HSE06 on r2SCAN geometries run on In2O3 with an amorphous structure, O atom (bonded to 4 In at 2.09 to 2.33 Å), defect-free, quenched sample 3 (remark: such values missed their lab check; a learned potential made the glass) finished: quadrupole coupling C_Q of ¹⁷O = -1.60 MHz